Computed values

CsGeSb in P6_3mc | r²SCAN | direction-averaged hole mass mh (harmonic mean): 0.228 m0 | GH: 17.03 GPa | Young's modulus (Voigt–Reuss–Hill average): 42.21 GPa | C11: 50.07 GPa | C12: 17.09 GPa